Simulation summary

We ran WC on the TaNb2Mo3(010) surface (space group Amm2, #38) (film thickness 6.4 Å) and found that its density of states within about 0.2 eV of the Fermi level is 1.324 states/eV per atom.
When Cu2InSi (space group P2_1/m, #11) is calculated with N12, the density of states within about 0.2 eV of the Fermi level is 0.303 states/eV per atom.
When the RaMnSbF(100) surface (space group P4/nmm, #129) (film thickness 9.0 Å) is calculated with GGA-PBEsol (remark: not the ground state), the density of states within about 0.2 eV of the Fermi level is 0.522 states/eV per atom, the spin polarisation near the Fermi level is -16.46 % and the largest spin moment on one atom is 3.359 μB.
We ran r²SCAN+SOC on Ir (space group R-3m, #166) and found that its density of states within about 0.2 eV of the Fermi level is 1.039 states/eV per atom and its mean Fermi velocity is 5.108 10⁵ m/s.
We ran BEEF-vdW on the (11-20) surface of NiAgAl3 (space group R3m) (5.7 Å film) and found that its density of states within about 0.2 eV of the Fermi level is 0.635 states/eV per atom.
When the Ta3MoSi2(110) surface (space group Fmm2, #42) (film thickness 4.3 Å) is calculated with HSE12s+SOC, the density of states within about 0.2 eV of the Fermi level is 0.515 states/eV per atom.
We ran GGA-PBEsol on the WPd4Au(110) surface (space group Pmmm, #47) (film thickness 4.5 Å) (remark: doubtful: the average over energy may be far from the value at the Fermi level itself, and can even change the other way) and found that its density of states within about 0.2 eV of the Fermi level is 0.647 states/eV per atom.
When the In3Te(110) surface (space group P4/mmm, #123) (film thickness 11.1 Å) is calculated with GGA-PBEsol (remark: doubtful), the density of states within about 0.2 eV of the Fermi level is 0.369 states/eV per atom.